{"formula": "BaGa2Sn4", "sg": "Cmmm, #65", "xc": "r2SCAN", "ΔEf [eV/atom]": -0.19}
{"formula": "Li4PuO4", "sg": "C2/m, #12", "xc": "r2SCAN", "electron effective mass along [010] [m_e]": 4.3, "me* (7° from [100]) [m_e]": 26}